Calculated properties

Calculations on the (110) surface of ZrCuGa (space group F-43m) (8.4 Å film) with r²SCAN+rVV10 yield a surface energy per unit area of 2.31 J/m^2. Calculations on the (010) surface of Li2ZrO3 (lithium zirconium oxide) (space group #65) (t_film = 4.7 Å) with PBEsol yield an electron affinity of 2.23 eV. With r²SCAN, we obtain for the (001) surface of PtNiZn3 intermetallic (space group #15) (t_film = 6.4 Å) an electron work function of 4.81 eV. Calculations on a sheet of Pb4O2SBr2 (space group C2/m) (1 layer) with HSE06 yield a calculated minimum direct band gap of 2.785 eV and a harmonic average of the effective mass of holes over crystal directions of 0.561 mₑ. Calculations on the (110) surface of Ir4Ni5 (space group I4/mmm) (11.0 Å film) with HSE03 yield an electron work function of 5.20 eV. With PBEsol+D3, we obtain for a neutral Bi interstitial in Bi (space group P63/mmc) (32-atom cell, from the pure elements) (remark: doubtful: it includes the strain energy of another functional's geometry) an energy of formation of 0.35 eV. Calculations on PtPd5Ag4 intermetallic (space group #123) with EAM (force field) (remark: without LO-TO splitting) yield a highest-frequency Γ mode without LO–TO splitting of 195 cm-1. Calculations on a neutral Si vacancy in Ti2SiAs3 (space group P-4m2) (24-atom cell) with r²SCAN yield a near-Fermi-level density of states (DOS, window half-width ≈ 0.4 eV) of 0.338 states/eV per atom. With LDA, we obtain for the point defect Hg_In (site 1 of 2) in Cu2ZnIn2S5 (copper zinc indium sulfide) (space group #1) (substitution level 1/8) (remark: doubtful: it includes the strain energy of another functional's geometry) a substitutional energy of 1.28 eV. With optB88-vdW, we obtain for the point defect Pb_Bi in PtPd4Bi intermetallic (space group #12) (substitution level 1/6) (remark: doubtful: it includes the strain energy of another functional's geometry) a substitutional energy of -0.18 eV. Calculations on K2AuIBr4 (space group #12) with vdW-DF-cx (remark: doubtful) yield a CBM effective mass of 0.15 mₑ. With PET-MAD-S 1.6 (machine-learned potential), we obtain for Ca6Mg5Al (space group Immm) a cell volume per atom of 30.5 Å³/atom. With HSEsol+SOC, we obtain for the neutral point defect v_Se (site 1 of 8) in ZrSn4S2Se8 (space group #156) (supercell of 45 atoms) a calculated maximum bandgap in the neighbourhood of the Fermi energy of 0.882 eV and a calculated gap between the highest occupied and lowest unoccupied levels of 0.882 eV. Calculations on the (11-20) surface of HfTa2MoC3 (hafnium tantalum molybdenum carbide) (space group #160) (t_film = 6.2 Å) with r²SCAN+SOC yield a calculated energy band gap of 0.00 eV. With r²SCAN, we obtain for the point defect As_Ni in NiB (nickel boride) (space group #63) (substitution level 1/12) an a-axis lattice constant of 3.032 Å, a unit cell dimension b of 7.272 Å, a cell length c of 3.005 Å, an average distance from the dopant site to its 7 nearest neighbors of 2.227 Å and a lattice volume change on a per-atom basis of 4.881 %. Calculations on the (100) surface of Ta2VRu5 intermetallic (space group #55) (t_film = 13.3 Å) with PBEsol yield a surface energy per unit area of 3.22 J/m^2. With r²SCAN+SOC, we obtain for the (11-20) surface of YCuP (space group P-6m2) (7.8 Å film) an electron work function of 3.85 eV. Calculations on IrCo intermetallic (space group #141) with PET-OMat-S (machine-learned potential) yield a Voigt–Reuss–Hill shear modulus of 147.7 GPa, a Young's modulus (Voigt–Reuss–Hill average) of 348.7 GPa, a single-crystal elastic constant C11 of 315.6 GPa, a single-crystal elastic constant C12 of 128.6 GPa, a single-crystal elastic constant C13 of 105.8 GPa and a single-crystal elastic constant C33 of 327.2 GPa. With HSE06, we obtain for La6Au3CdCu11Sn9 (space group #21) a near-Fermi-level density of states (DOS, window half-width ≈ 0.4 eV) of 0.344 states/eV per atom. With PET-MAD-S 1.6 (machine-learned potential), we obtain for the (110) surface of BaScAuTe3 (barium scandium gold telluride) (space group #63) (t_film = 12.5 Å) (remark: doubtful: the cells may differ in a second way, such as a distortion that only some of them made, so their differences needn't come from the stated change) a surface energy per unit area of 0.38 J/m^2. Calculations on the neutral point defect v_Au (next to 6 Au and 8 Sc) in Sc4Au3Ge (scandium gold germanide) (space group #166) (supercell size: 32 atoms, reference: pure elements) with r²SCAN yield an energy of formation of 2.12 eV. With HSE06, we obtain for the (10-10) surface of Zr3RhGa5 intermetallic (space group #189) (t_film = 11.4 Å) (remark: doubtful: it includes the strain energy of another functional's geometry) a surface energy per unit area of 1.55 J/m^2. With PBEsol, we obtain for the point defect Sr_Pa in PaP2 (protactinium phosphide) (space group #129) (substitution level 1/8) (remark: doubtful) a near-Fermi-level density of states (DOS, window half-width ≈ 0.4 eV) of 0.589 states/eV per atom. With LDA, we obtain for the point defect Sb_Zr in ordered Zr0.5Ti0.5Te2 (space group #10) (substitution level 1/4) (remark: doubtful: it includes the strain energy of another functional's geometry) a substitutional energy of 2.98 eV. With PET-OMat-S (machine-learned potential), we obtain for the neutral point defect K_i in RbKMgH4 (rubidium potassium magnesium hydride) (space group #107) (supercell size: 63 atoms, reference: pure elements) an energy of formation of 1.77 eV. With LDA, we obtain for NiAgCu5 (space group I4mm) a calculated energy band gap of 0.00 eV. With BEEF-vdW, we obtain for ordered IrRhZnAl0.5In0.5 (space group #111) a formation energy from the elements of -0.46 eV atom⁻¹. Calculations on the (001) surface of gamma-MoNi3 (t_film = 4.4 Å) with PET-OMat-S (machine-learned potential) yield a surface energy per unit area of 2.18 J/m^2. With HSE06, we obtain for the point defect P_Bi in Y4GeBiSe2 (space group #10) (substitution level 1/4) a substitutional energy of -1.90 eV. With r²SCAN, we obtain for the point defect In_Hg (site 2 of 4) in MgCd2Hg4Te7 (magnesium cadmium mercury telluride) (space group #1) (substitution level 1/8) a calculated maximum bandgap in the neighbourhood of the Fermi energy of 0.353 eV and a calculated gap between the highest occupied and lowest unoccupied levels of 0.000 eV. Calculations on SrAg2SiTe3Se (space group #1) with PBEsol yield a bulk modulus B0 of 35 GPa. With LDA, we obtain for the point defect Sn_As (site 4 of 6) in InAl4BAs6 (space group #156) (substitution level 1/24) (remark: doubtful: it includes the strain energy of another functional's geometry) a substitutional energy of 1.93 eV.